1. Ca2NdIn (Fm-3m): r2SCAN net spin moment 1.2 μ_B/atom